Simulation summary

Mg$_2$Sc$_6$O in Fm$\bar{3}$m, #225 was studied in MACE-MPA-0 (machine-learned potential), where its incompressibility equals 71 GPa. Au4In7Sb in P-43m was studied in r2SCAN meta-GGA, where its crystallographic density D$_x$ equals 9.840 g cm⁻³, its average nearest-neighbour interatomic distance equals 2.849 angstrom, its cell parameter a equals 6.612 angstrom and its average nearest-neighbor distance at the 4-coordinate Sb site equals 2.905 angstrom.